Calculated properties

Ni(acac)2 adsorbed on Al/Ni-terminated NiAl(110) precovered with 7.3 CH3 per nm² (1.64 nm² cell, acac: acetylacetonate) was studied in optB88-vdW//rev-vdW-DF2 (remark: a rough estimate, and no saddle), where its energy to press the molecule through the layer, relative to the gas equals -0.08 eV.
MoO2Cl2 adsorbed on Mo(321) already carrying 7.2 Cl adatoms per square nanometre (1.11 nm² cell) was studied in rev-vdW-DF2 (remark: a rough estimate, and no saddle), where its energy to press the molecule through the layer, relative to the gas equals 0.11 eV.
Within RPBE//rev-vdW-DF2, SiH3N(CH3)2 adsorbed on Si-terminated TaSi2(10-12) precovered with 7.9 Br per nm² (1.53 nm² cell) (remark: the layer has a lower arrangement that the search missed; may include a further rebuilding of the surface; a rough estimate, and no saddle; the path's top lies elsewhere) is found to have an energy to press the molecule through the layer, relative to the gas of 2.47 eV.